Calculated properties

We ran transition-state theory on PBEsol with r2SCAN+rVV10's prefactor on a single hydrogen atom on the (100) face of copper (remark: the same calculation in r2SCAN+rVV10 missed its lab check on barriers; only a scale, as the barrier is under 3 kT) and found that its rate constant k_hop(400 °C) per path, easiest direction is 1.9e+11 s⁻¹.
We ran transition-state theory on RPBE with r2SCAN+rVV10's prefactor on a single chlorine atom on the (110) face of tungsten (remark: the same calculation in r2SCAN+rVV10 missed its lab check on barriers) and found that its rate constant k_hop(25 °C) per path, easiest direction is 3e+10 s⁻¹ and its rate constant k_hop(100 °C) per path, easiest direction is 8.1e+10 s⁻¹.
We ran transition-state theory on r2SCAN+rVV10 with PBEsol's prefactor on a single adsorbed Ru atom on Ru(0001) surface-alloyed with Sb to 25% of the top layer (remark: not checked against measurements; functionals disagree on its spin; the slab's magnetism may be an artefact; the added element's arrangement is assumed) and found that its rate constant k_hop(25 °C) per path, easiest direction is 780 s⁻¹, its rate constant k_hop(100 °C) per path, easiest direction is 63000 s⁻¹, its rate constant k_hop(250 °C) per path, easiest direction is 9.5e+06 s⁻¹ and its rate constant k_hop(400 °C) per path, easiest direction is 1.5e+08 s⁻¹.